Calculated properties

Within rev-vdW-DF2, the band of the rock of CH3 bonded to C (mixed with the C-C stretch of CH3 bonded to C; 2 modes per cell) at the reacting site before the step O-Ru(EtCp)* + N2H4 → O-Ru(NHNH2)* + EtCpH (earlier: Ru(EtCp)(dmpd) binds at O-H and loses dmpd as Hdmpd; dmpd = 2,4-dimethylpentadienyl) on α-cristobalite SiO2(101) surface with 4.9 single silanol groups per nm² (computational cell 1.6 nm² in area) (remark: such values missed their lab check in r2SCAN+rVV10) is found to have a harmonic wavenumber (intensity-weighted mean) of 1058 cm-1.